Simulation summary

alpha-aluminum(III) oxide in R-3c, interstitial Ag, charge +1, atom: Ag with 6 O at 2.17 to 2.18 Å and 2 Al at 2.25 to 2.26 Å, part of the defect | r2SCAN ΔSCF (remark: such values missed their lab check, which had only other elements; metastable, as the same atoms form a lower defect) | Ag 3d binding energy minus that of silver substituting for aluminum in charge state -2: 2.91 eV | initial-state Ag 3d binding-energy shift with respect to the Ag_Al defect with charge -2: 2.98 eV | final-state component of the Ag 3d CLS (vs. Ag_Al with q = -2): -0.07 eV